Simulation summary

With r²SCAN, we obtain for intermetallic Ti2WPt (Fm-3m) a modulus of rigidity of 100 GPa and an elastic modulus of 259 GPa. With r2SCAN+rVV10, we obtain for AgTlGe2As4 (I-4) a modulus of rigidity of 28 GPa and an elastic modulus of 72 GPa. Calculations on intermetallic BaSr3Pt3Au2 (Cmcm) with r²SCAN yield a magnetic moment per atom of 0.00 μ_B/atom. Calculations on CrCl2 (Pnnm) with r2SCAN+rVV10 yield a formation enthalpy of -1.45 eV per atom. Experimentally, it has a formation enthalpy of -395.4 kJ/mol (orthorhombic, 298 K).